DFT results

MACE-MPA-0 (machine-learned potential) gives Nb2BiS6 (C2/m) (remark: doubtful: it relaxed to a cell whose proportions differ from the given one's by over 8%) a volume of 24.4 Å³ per atom.